First-principles data

According to HSE06 on r2SCAN geometries, an O atom (bonded to 3 In and 1 Zn; 3.91 Å from the defect) at an O vacancy holding one H (charge +1; as H on metal; the missing O was bonded to 4 In; nearest metals In at 2.2 Å, In at 2.3 Å, In at 2.5 Å, In at 2.5 Å and Ga at 3.5 Å) in InGaZnO$_{4}$ in a low-density amorphous state at 5.53 g/cm³ (remark: such values missed their lab check; a learned potential made the glass) has a quadrupole coupling C_Q of ¹⁷O of -2.33 MHz.